Computed values

A (101)-oriented film of Ti3TaMn2 (ca. 11 Å thick, in the ordered crystal's own setting, outermost Mn sites occupied by Re) was studied in HSE, where its mean density of states in a window of roughly ±0.2 eV centred on E_F equals 0.559 states/eV per atom.
TaW6 (101) [I4/mmm] (9.4-Å-thick slab) was studied in HSE, where its mean density of states in a window of roughly ±0.2 eV centred on E_F equals 0.613 states/eV per atom.
Zr3CoGe2 (100) [Pnma] (10.6-Å-thick slab) was studied in GGA-PBEsol, where its mean density of states in a window of roughly ±0.2 eV centred on E_F equals 0.727 states/eV per atom.
Y3NiZn2Al3 (10-10) [P-62m] (18.0-Å-thick slab) was studied in r²SCAN, where its mean density of states in a window of roughly ±0.2 eV centred on E_F equals 0.654 states/eV per atom.
A sheet of Hf3VTe8 [R-3m] (1 layer) was studied in rev-vdW-DF2, where its mean density of states in a window of roughly ±0.2 eV centred on E_F equals 0.513 states/eV per atom.
The (10-10) surface of Mg2Ir3Sb [P-3m1] (3.8 Å film) was studied in GGA-PBEsol, where its mean density of states in a window of roughly ±0.2 eV centred on E_F equals 1.196 states/eV per atom.
Ta4C2N (11-20) [R-3m] (7.8-Å-thick slab) was studied in r²SCAN, where its mean density of states in a window of roughly ±0.2 eV centred on E_F equals 0.541 states/eV per atom.
The (100) surface of BaMg5Pt2 [Immm] (10.8 Å film) was studied in GAM (remark: doubtful), where its mean density of states in a window of roughly ±0.2 eV centred on E_F equals 0.454 states/eV per atom.
Within HSE, a (0001)-oriented film of TaAlSi (approximately 11 Å thick, with Ge on the outermost Al sites) is found to have a mean density of states in a window of roughly ±0.2 eV centred on E_F of 0.292 states/eV per atom.
Within LDA, Zr2NbTe6 [C2/m] is found to have a mean density of states in a window of roughly ±0.2 eV centred on E_F of 0.537 states/eV per atom.
Within LDA, NiAg2Cu4 (100) [I4mm] (4.1-Å-thick slab) (remark: doubtful) is found to have a mean density of states in a window of roughly ±0.2 eV centred on E_F of 0.608 states/eV per atom and a spin polarization near E_F of -38.63 %.
MoCr (010) [Cmmm] (8.5-Å-thick slab) was studied in TASK, where its mean density of states in a window of roughly ±0.2 eV centred on E_F equals 0.884 states/eV per atom.
Within GGA-PBEsol, a (100)-oriented film of BaPt2Ga2 (approximately 9 Å thick, with Al on the outermost Ga sites) is found to have a mean density of states in a window of roughly ±0.2 eV centred on E_F of 0.474 states/eV per atom.
PtCuGa4 [P4/mmm] was studied in HISS+SOC, where its mean density of states in a window of roughly ±0.2 eV centred on E_F equals 0.266 states/eV per atom.
Within HSEsol, TaCo8 (110) [I4/mmm] (10.6-Å-thick slab) is found to have a mean density of states in a window of roughly ±0.2 eV centred on E_F of 0.347 states/eV per atom, a spin polarization near E_F of -3.78 % and a maximum local spin moment of 1.906 μ_B.
Ta5Pt [Cmmm] was studied in GGA-PBEsol, where its mean density of states in a window of roughly ±0.2 eV centred on E_F equals 0.767 states/eV per atom, its G_H equals 76.29 GPa, its E_VRH equals 206.0 GPa, its VRH Poisson's ratio equals 0.350, its longitudinal wave velocity of the polycrystalline aggregate equals 4.311 km/s and its S-wave velocity of the polycrystalline material equals 2.070 km/s.
YbPb (110) [P4/mmm] (7.5-Å-thick slab) was studied in GGA-PBEsol (remark: doubtful), where its mean density of states in a window of roughly ±0.2 eV centred on E_F equals 2.411 states/eV per atom.
Within r²SCAN+SOC, MgY2S3 (001) [I4/mmm] (8.2-Å-thick slab) is found to have a mean density of states in a window of roughly ±0.2 eV centred on E_F of 0.530 states/eV per atom.
The (001) surface of Ni2SnAs [Pmmn] (19.5 Å film) was studied in GGA-PBEsol, where its mean density of states in a window of roughly ±0.2 eV centred on E_F equals 0.580 states/eV per atom.
Cr3Al4 (100) [I4/mmm] (7.5-Å-thick slab) was studied in optB86b-vdW (remark: doubtful), where its mean density of states in a window of roughly ±0.2 eV centred on E_F equals 0.729 states/eV per atom, its spin polarization near E_F equals -11.59 % and its maximum local spin moment equals 3.108 μ_B.
Within r²SCAN, PtNiAl2 (110) [Fm-3m] (8.4-Å-thick slab) (remark: doubtful) is found to have a mean density of states in a window of roughly ±0.2 eV centred on E_F of 0.439 states/eV per atom.
Ti4NiAl7 (001) [Immm] (6.0-Å-thick slab) was studied in HSEsol, where its mean density of states in a window of roughly ±0.2 eV centred on E_F equals 0.673 states/eV per atom.
Hf2MoSi2 [P4/mbm] was studied in GGA-PBEsol, where its mean density of states in a window of roughly ±0.2 eV centred on E_F equals 0.316 states/eV per atom, its G_H equals 120.9 GPa, its E_VRH equals 298.2 GPa, its second-order elastic constant C11 equals 339.6 GPa, its second-order elastic constant C12 equals 132.8 GPa and its second-order elastic constant C13 equals 116.4 GPa.
Within HSE03, HfZr2STe5 [Cm] is found to have a mean density of states in a window of roughly ±0.2 eV centred on E_F of 0.149 states/eV per atom.
Within SOGGA, Sc6GeTe5 (010) [C2/m] (12.2-Å-thick slab) is found to have a mean density of states in a window of roughly ±0.2 eV centred on E_F of 0.737 states/eV per atom.
CuP4 (010) [P2_1/c] (7.3-Å-thick slab) was studied in v2-sregTM, where its mean density of states in a window of roughly ±0.2 eV centred on E_F equals 0.326 states/eV per atom.
Within r²SCAN, MgAuIn (110) [F-43m] (9.1-Å-thick slab) is found to have a mean density of states in a window of roughly ±0.2 eV centred on E_F of 0.359 states/eV per atom.
Within HSE, GdNiAl (10-10) [P-62m] (17.7-Å-thick slab) is found to have a mean density of states in a window of roughly ±0.2 eV centred on E_F of 0.516 states/eV per atom, a spin polarization near E_F of 19.13 % and a maximum local spin moment of 7.279 μ_B.
The (11-20) surface of Mg2Pd4AuBi [R-3m] (4.5 Å film) was studied in AM05, where its mean density of states in a window of roughly ±0.2 eV centred on E_F equals 0.542 states/eV per atom.
Within GGA-PBEsol, Ag4Cu [P4/nmm] is found to have a mean density of states in a window of roughly ±0.2 eV centred on E_F of 0.287 states/eV per atom.
A (010)-oriented film of TiCoNi2Al2 (approximately 12 Å thick, indexed in the unit cell of the ordered structure) was studied in LDA, where its mean density of states in a window of roughly ±0.2 eV centred on E_F equals 0.495 states/eV per atom.
Within r²SCAN+rVV10, NiIn2 (010) [Fddd] (7.0-Å-thick slab) is found to have a mean density of states in a window of roughly ±0.2 eV centred on E_F of 0.533 states/eV per atom.